r2SCAN+D3(BJ) predicts that a neutral Se-on-Sn antisite defect (site 2 of 4) in Sn₄GeS₄Se₆ [P3m1] (45-atom cell, chemical potentials of the pure elements) has a defect formation enthalpy ΔHf of 1.8 eV. HSE06 gives a neutral Zn vacancy in Zr4ZnN3 [P63/mmc] (48-atom cell, from the pure elements) (remark: doubtful: it includes the strain energy of another functional's geometry) a defect formation enthalpy ΔHf of 2.5 eV. PET-OMat-S (machine-learned potential) predicts that a neutral Ni-on-Ir antisite in ScIr2NiB [P4/mmm] (30-atom cell, from the pure elements) has a defect formation enthalpy ΔHf of 0.3 eV. MACE-MPA-0 (machine-learned potential) gives a neutral Sb-on-In antisite defect (site 3 of 6) in ordered InAs₀.₅Sb₀.₅ [Pm] (24-atom cell, chemical potentials of the pure elements) a defect formation enthalpy ΔHf of 1.1 eV. HSE06 predicts that a neutral missing Ge atom (next to 4 Si) in GeSi₂ [Fmmm] (60-atom supercell, Si-rich conditions) (remark: doubtful: it includes the strain energy of another functional's geometry) has a defect formation enthalpy ΔHf of 4.3 eV. LDA gives a neutral Zn-on-Be antisite defect (site 1 of 2) in Zn₃Cd₂Be₂S₇ [Cm] (42-atom cell, chemical potentials of the pure elements) (remark: doubtful: it includes the strain energy of another functional's geometry) a defect formation enthalpy ΔHf of 0.2 eV. r2SCAN predicts that a neutral O interstitial defect in Ga₆As₅Sb [P3m1] (36-atom cell, chemical potentials of the pure elements) has a defect formation enthalpy ΔHf of -1.3 eV. PBEsol gives a neutral Ru vacancy (next to 8 Al, 1 Co and 5 Ru) in NbRu3Co2Al4 [P4mm] (40-atom cell, from the pure elements) (remark: doubtful) a defect formation enthalpy ΔHf of 1.5 eV. PET-MAD-S 1.6 (machine-learned potential) predicts that a neutral missing Se atom (site 1 of 3) in ordered MoSe₁.₅Te₀.₅ [Pm] (24-atom cell, chemical potentials of the pure elements) (remark: doubtful: it includes the strain energy of another functional's geometry) has a defect formation enthalpy ΔHf of 3.1 eV. mBEEF predicts that a neutral H interstitial in Y2ScN3 [Cmc21] (36-atom cell, from the pure elements) (remark: doubtful: it includes the strain energy of another functional's geometry) has a defect formation enthalpy ΔHf of 1.3 eV. rev-vdW-DF2 predicts that a neutral missing Zn atom (site 3 of 4) in Zn₇Se₆Te [Imm2] (28-atom cell, chemical potentials of the pure elements) (remark: doubtful: it includes the strain energy of another functional's geometry) has a defect formation enthalpy ΔHf of 2.3 eV. r2SCAN predicts that a neutral missing In atom (5-fold site) in Sn₃In₈Sr₃ [C2/m] (28-atom cell, chemical potentials of the pure elements) (remark: doubtful: it includes the strain energy of another functional's geometry) has a defect formation enthalpy ΔHf of 0.2 eV. optB88-vdW gives a neutral Ta-on-W antisite defect (site 2 of 2) in SnW₂TaS₈ [P3m1] (36-atom cell, chemical potentials of the pure elements) (remark: doubtful: it includes the strain energy of another functional's geometry) a defect formation enthalpy ΔHf of -1.0 eV. optB88-vdW predicts that a neutral missing Sb atom in SnCuSb [P3m1] (27-atom cell, chemical potentials of the pure elements) (remark: doubtful: it includes the strain energy of another functional's geometry) has a defect formation enthalpy ΔHf of 1.2 eV. PBEsol gives a neutral Sn-on-Hg antisite defect in SnHgEuS₄ [Ama2] (28-atom cell, chemical potentials of the pure elements) a defect formation enthalpy ΔHf of -0.2 eV. PET-OMat-S (machine-learned potential) predicts that a neutral Ir vacancy in Ir4Ni5 [I4/mmm] (27-atom cell, Ni-rich) has a defect formation enthalpy ΔHf of 2.0 eV. PBEsol gives a neutral H interstitial defect in CuCsF₃ [I4/mcm] (30-atom cell, chemical potentials of the pure elements) a defect formation enthalpy ΔHf of -0.2 eV. r2SCAN predicts that a neutral missing K atom in CoAgK₂H₆ [P-3m1] (30-atom cell, chemical potentials of the pure elements) has a defect formation enthalpy ΔHf of 3.0 eV. MS-PBEl gives a neutral missing Pt atom (11-fold site) in NiPt₅GeSi₂ [Cm] (27-atom cell, chemical potentials of the pure elements) (remark: doubtful: it includes the strain energy of another functional's geometry) a defect formation enthalpy ΔHf of 0.7 eV. PBEsol predicts that a neutral missing Hf atom in HfAg₂RbCsSe₄ [P2] (36-atom cell, chemical potentials of the pure elements) has a defect formation enthalpy ΔHf of 6.4 eV. r2SCAN gives a neutral P-on-Ga antisite defect (site 1 of 6) in Ga₆P₄AsSb [Pm] (24-atom cell, chemical potentials of the pure elements) (remark: doubtful) a defect formation enthalpy ΔHf of 2.8 eV. PET-OMAD-S (machine-learned potential) predicts that a neutral Ti interstitial in Ti₆N [P-31m] (28-atom supercell, N-rich conditions) has a defect formation enthalpy ΔHf of 3.2 eV. PET-MAD-S 1.6 (machine-learned potential) gives a neutral missing P atom (site 2 of 2) in Ga₇P₂AsSb₄ [R3m] (42-atom cell, chemical potentials of the pure elements) a defect formation enthalpy ΔHf of 2.6 eV. PBEsol gives a neutral missing Mg atom (site 2 of 4) in ordered Mg₀.₅Zn₀.₅Se [Cm] (32-atom cell, chemical potentials of the pure elements) (remark: doubtful) a defect formation enthalpy ΔHf of 4.8 eV.